Simulation summary

Within optB88-vdW//r2SCAN+rVV10, the reaction Cl* + Hf(NMe2)4 → NMe2* + HfCl(NMe2)3 (Hf(NMe2)4 = tetrakis(dimethylamido)hafnium) on ($\bar{1}$11) facet of monoclinic HfO$_2$ bearing 2.3 terminal and 6.9 bridging chlorine atoms per square nanometer (A = 1.31 nm² per cell) (remark: r2SCAN+rVV10 missed its lab check on barriers; a lower path may exist; includes the strain of a crowded layer) is found to have an activation barrier from the adsorbed state of 1.29 eV and a saddle-point energy relative to the isolated reactants of 0.36 eV. TiBr4 adsorbed on a full inhibitor layer of aniline (bound by aniline → C6H6N* + ½ H2; 4.5 per nm²), less one molecule per cell, on clean TiN(100) (10 Pa gas pressure, 1.78 nm² cell) was studied in transition-state theory on rev-vdW-DF2//r2SCAN+rVV10 (remark: not checked against measurements; with estimated vibrations), where its common logarithm of the fraction of sites occupied by the intact molecule at equilibrium at 400 °C, disregarding reactions equals -9.8.